Simulation summary

Compound & Space group & Functional & Cell volume per atom [Å³ per atom] \\
\hline
GdLaS₂ & R3̄m, no. 166 & r2SCAN & 23.6 \\
ThFe2C2 & I4/mmm & r2SCAN & 12.0 \\
BiCe₂Rb₃Te₆ & C2/m, no. 12 & r²SCAN+rVV10 & 39.3 \\
Pd₂Ni₂ZrHf₂As₄ & Pm, no. 6 & r2SCAN & 17.0 \\
GaMn₃Zr₂ & R3̄m, no. 166 & r2SCAN & 16.8 \\
TlBiIn2Br6 & P21/c & r²SCAN+rVV10 & 34.5 \\
Ni₈La₂Sb & Amm2, no. 38 & r2SCAN & 15.8 \\
TmRbGeTe₃ & P2₁/m, no. 11 & r²SCAN+rVV10 & 35.6 \\